First-principles data

W3Ni (Pm-3m) was studied in GGA-PBEsol, where its average volume per atom equals 14 Å³/atom.